Calculated properties

1. amorphous Al2O3 with 7.2 F per nm², ligand transfer F* + Ga(CH3)3 → CH3* + GaF(CH3)2, which hands CH3 to a top Al atom (originally bonded to 2 O and 2 F), 1.11 nm² cell: transition-state theory on rev-vdW-DF2//r2SCAN+rVV10 (remark: r2SCAN+rVV10 missed its lab check on barriers; a higher saddle may lie on the way; one patch of a glass that a learned potential made; the products lie above the transition state; the saddle may be that of another motion; the surface is metastable, as it has a lower form; this method's largest rise lies between other states) log10 of the reaction rate per free site (s⁻¹) from the gas at 1 Torr and 150 °C 3.6, log10 of the reaction rate per free site (s⁻¹) from the gas at 1 Torr and 250 °C 2.8, log10 of the reaction rate per free site (s⁻¹) from the gas at 1 Torr and 350 °C 2.3, log10 of the rate constant (s⁻¹) from the adsorbed state at 150 °C 11.4, log10 of the rate constant (s⁻¹) from the adsorbed state at 250 °C 11.6, log10 of the rate constant (s⁻¹) from the adsorbed state at 350 °C 11.8